Computed values

Ir(cyclo[CH2CH2CHCHCH2CHCHCH])Cp on the Ir(100) surface
functional: rev-vdW-DF2
remark: an adsorbate's ring lies on the surface, and has nearly left its metal
shortest bond from adsorbate Ir to surface Ir: 2.51 Å
shortest bond from adsorbate C to surface Ir: 2.12 Å
longest C-C bond length within the adsorbate: 1.53 Å
longest Ir-C bond length within the adsorbate: 2.10 Å